| Crystal | Space group | System | Functional | Remark | Result |
|---|---|---|---|---|---|
| adsorbed H₂O on bare Cu(110) | - | molecularly adsorbed at 0.93 per nm² | vdW-DF2 | the same calculation in r2SCAN+rVV10 missed its lab check | E_ad (negative values indicate attraction to the surface) -0.35 eV |
| clean Ru(0001) | - | band of the Hf-Cl stretch of Cl bonded to Hf and Ru (2 modes per cell) at the reacting site after the step HfCl4 → HfCl3* + Cl*, in-plane cell area of 1.0 nm² | rev-vdW-DF2 | such values missed their lab check in r2SCAN+rVV10; the product may have lower forms | intensity-weighted mean harmonic frequency 304 1/cm |
| TiSi₂ | Fddd, orthorhombic | H atoms dispersed at random in the lattice interstices, defect-to-lattice-site ratio 2.9:100 | DFT (PBEsol) | - | shortest H–H distance 3.12 angstrom; closest H···Ti contact 1.82 angstrom; closest H···Si contact 1.75 angstrom; shortest Ti–Ti distance 3.15 angstrom; closest Ti···Si contact 2.47 angstrom; shortest Si–Si distance 2.46 angstrom |
| the reaction CH3CH(CH2)CH3* → CH3C(CH2)CH3* + H* on Al-terminated γ-TiAl(110) | - | - | rev-vdW-DF2 | this method missed its lab check | activation energy from the adsorbed reactant 0.88 eV |
| clean TiN(100) | - | benzotriazole adsorbed, A = 1.16 nm² per cell | optB88-vdW//r²SCAN+rVV10 | not checked against measurements | molecular adsorption energy, E(surface + molecule) − E(surface) − E(molecule) -1.53 eV |
| N₂H₄(ad) → NH₂NH(ad) + H(ad) on Cp/Mo(110) (Cp precoverage 1.7 × 10¹⁴ cm⁻²) | - | in-plane cell area 1.75 nm² | harmonic transition-state theory on optB88-vdW//rev-vdW-DF2 | the same calculation in rev-vdW-DF2 missed its lab check on clean surfaces' barriers | 200 °C forward rate constant, log10(k/s⁻¹) 9.0; 300 °C forward rate constant, log10(k/s⁻¹) 9.7; 400 °C forward rate constant, log10(k/s⁻¹) 10.1; common logarithm of the rate constant of the back reaction in s⁻¹ per site, at 300 °C and unit coverages -2.3 |
| gas-phase dissociative electron attachment e⁻ + ZnEtBr → ZnBr⁻ + C2H5 | - | - | r²SCAN-D4//ωB97X-D3(BJ) | not checked against measurements | thermodynamic threshold (T = 0 K) 0.55 eV |
| CH₃CH₂CH₂(a) → CH₃CH₂CH(a) + H(a) on the Si-terminated (10-12) face of TaSi₂ | - | - | rev-vdW-DF2 | not checked against measurements | Δ_rE for separately adsorbed species 0.18 eV |
| the gas-phase dissociative electron attachment e⁻ + C3F8 → C2F5 + CF3⁻ | - | parent molecule: octafluoropropane | r²SCAN-D4//ωB97X-D3(BJ) | not checked against measurements | thermodynamic threshold (T = 0 K) 2.09 eV |
| the gas-phase dissociation GeMe2(tBu) → GeMe2 + tBu | - | - | r²SCAN-D4//ωB97X-D3(BJ) | not checked against measurements; a structure keeps a stray imaginary mode | bond strength (BDE, 0 K) 1.63 eV |
| HfO₂ on SiO₂ (both amorphous) | - | O vacancy with added F (charge -1; 1.6 Å into the amorphous HfO2 from the interface; nearest its centre are F at 0.0 Å, Hf at 2.1 Å and Hf at 2.2 Å) in a stack | PBEsol on HSE06 geometries | atoms' shifts narrowly missed their lab check; one small model of the interface; includes a wider rearrangement of the stack; atoms move off their sites | initial-state Hf 4f BE with the defect minus that without it, for one atom 2.1 Å from the defect center 0.07 eV; initial-state Hf 4f BE with the defect minus that without it, for one atom 2.2 Å from the defect center -0.20 eV; initial-state O 1s BE with the defect minus that without it, for one atom 2.4 Å from the defect center -0.40 eV; defect-induced O 1s XPS binding energy shift in the initial-state approximation for the one atom of the lower-valued of 2 types located 2.5 Å from the center of the defect -1.28 eV; initial-state O 1s core-level shift (CLS) in binding energy due to the defect for a single atom at 2.5 Å from its centre (higher in value of 2 inequivalent sites there) -0.37 eV; initial-state O 1s BE with the defect minus that without it, for one atom 2.6 Å from the defect center -0.53 eV |
| a-Al₂O₃ (7.2 OH/nm²) | - | reaction MoCl5 → MoCl4* + Cl* at a full inhibitor layer of butylphosphonic acid (bound by BuPO3H2 + OH* → PC4H10O3* + H2O; 5.4 per nm²), less one molecule per cell,, 10 Pa gas pressure, 1.11 nm² cell | transition-state theory on HSE06-D3(BJ)//r²SCAN+rVV10 | not checked against measurements; an unconfirmed saddle; one patch of a glass that a learned potential made; the reference layer relaxed to a lower form; the slab has a lower form; with estimated vibrations | base-10 logarithm of the unimolecular rate constant from the adsorbed state in s⁻¹ at 400 °C -3.7 |